DFT results

1. monoclinic LiCuS4 (lithium copper sulfide) (space group P2/m): r2SCAN lowest of the three principal plasma energies 3.78 eV, total solar absorptance of a smooth, flat surface 47 %, localised surface plasmon Q factor (−ε1/ε2) for 633 nm light 0.80, spectral reflectance at 633 nm 40 %, luminous transmittance in daylight (10 nm film) 86 %, ΔR between polarizations at 633 nm 75 points